First-principles data

Calculations on GaGe (Cm) with PBEsol yield an enthalpy of formation of 0.10 eV atom⁻¹.
Calculations on LuNiZn<sub>4</sub> (P-6m2) with r2SCAN yield an enthalpy of formation of -0.35 eV atom⁻¹.
Calculations on Mg<sub>2</sub>ZrTiO<sub>6</sub> (C2/m) with SevenNet-l3i5 (machine-learned potential) yield an enthalpy of formation of -2.87 eV atom⁻¹.
With HSE06, we obtain for Y2ZnIn (P4/mmm) an enthalpy of formation of -0.52 eV atom⁻¹.
With HSE06, we obtain for Pd4SiGe3 (Pmm2) an enthalpy of formation of 0.31 eV atom⁻¹.
Calculations on BaAuZnGe<sub>2</sub> (I4mm) with HSE06 yield an enthalpy of formation of -0.41 eV atom⁻¹.
Calculations on Al<sub>2</sub>B<sub>5</sub>N<sub>6</sub>P (R3m) with PBEsol yield an enthalpy of formation of -0.82 eV atom⁻¹.
With vdW-DF-cx, we obtain for Pt<sub>3</sub>B (P6<sub>3</sub>22) an enthalpy of formation of -0.15 eV atom⁻¹.
With LDA, we obtain for WAuNi2 (I-4m2) an enthalpy of formation of 0.13 eV atom⁻¹.
With LDA, we obtain for LaScO<sub>2</sub>Te (I4mm) an enthalpy of formation of -3.09 eV atom⁻¹.
With PET-MAD-S 1.6 (machine-learned potential), we obtain for Al<sub>2</sub>InB<sub>2</sub>As<sub>5</sub> (Cm) an enthalpy of formation of -0.17 eV atom⁻¹.
With r2SCAN, we obtain for BaLaCuS<sub>4</sub> (I4mm) an enthalpy of formation of -1.64 eV atom⁻¹.
With MS2, we obtain for HfTa<sub>3</sub>Nb<sub>2</sub>C<sub>3</sub> (P3m1) (remark: doubtful: it includes the strain energy of another functional's geometry) an enthalpy of formation of -0.57 eV atom⁻¹.
With PBEsol, we obtain for Sr<sub>2</sub>In<sub>2</sub>PAs (P-6m2) an enthalpy of formation of -0.48 eV atom⁻¹.
With r2SCAN, we obtain for Al<sub>4</sub>AsS<sub>3</sub> (I4/mmm) an enthalpy of formation of -0.56 eV atom⁻¹.
Calculations on SrAl2Te4 (Cccm) with AM05 (remark: doubtful: it includes the strain energy of another functional's geometry) yield an enthalpy of formation of -0.80 eV atom⁻¹.
Calculations on Cd<sub>3</sub>PbSe<sub>4</sub> (R3m) with optB88-vdW yield an enthalpy of formation of -0.51 eV atom⁻¹.
With r2SCAN+D4, we obtain for SrIn2Se4 (I422) an enthalpy of formation of -1.17 eV atom⁻¹.
Calculations on Ba<sub>2</sub>LaNbO<sub>6</sub> (I4/m) with r2SCAN+rVV10 yield an enthalpy of formation of -3.36 eV atom⁻¹.
With PBEsol, we obtain for Li<sub>4</sub>Te<sub>3</sub>S (P1) an enthalpy of formation of -0.75 eV atom⁻¹.
With r2SCAN, we obtain for Pb2SeTe (Pmmn) an enthalpy of formation of -0.54 eV atom⁻¹.
With r2SCAN, we obtain for MgHgSi<sub>2</sub>As<sub>3</sub>P (P1) an enthalpy of formation of -0.26 eV atom⁻¹.
Calculations on HfZrCu (I4mm) with AM05+SOC (remark: doubtful: it includes the strain energy of another functional's geometry) yield an enthalpy of formation of -0.14 eV atom⁻¹.
Calculations on KLiNb<sub>2</sub>O<sub>6</sub> (R3m) with PBEsol yield an enthalpy of formation of -2.56 eV atom⁻¹.
Calculations on Zr<sub>2</sub>TiCu (P4<sub>2</sub>/mmc) with WC (remark: doubtful: it includes the strain energy of another functional's geometry) yield an enthalpy of formation of 0.03 eV atom⁻¹.
Calculations on K3RbAg2Bi2 (Pm) with PET-OMat-S+D3(BJ) (machine-learned potential) yield an enthalpy of formation of -0.29 eV atom⁻¹.
Calculations on RuRh3 (Pmmm) with LDA yield an enthalpy of formation of 0.02 eV atom⁻¹.
With MACE-MPA-0 (machine-learned potential), we obtain for Ag2ZnSiS4 (I-42m) an enthalpy of formation of -0.47 eV atom⁻¹.
Calculations on W<sub>2</sub>Ti<sub>4</sub>C<sub>5</sub>Si (P3m1) with optB88-vdW (remark: doubtful: it includes the strain energy of another functional's geometry) yield an enthalpy of formation of -0.31 eV atom⁻¹.
Calculations on AuNi (Pm-3m) with RPA@PBEsol (remark: doubtful: it includes the strain energy of another functional's geometry) yield an enthalpy of formation of 0.09 eV atom⁻¹.
Calculations on NaMgAgF6 (P312) with SevenNet-l3i5 (machine-learned potential) yield an enthalpy of formation of -2.27 eV atom⁻¹.
With SevenNet-l3i5 (machine-learned potential), we obtain for Ta<sub>4</sub>Nb<sub>2</sub>C<sub>5</sub>N (Cm) an enthalpy of formation of -0.34 eV atom⁻¹.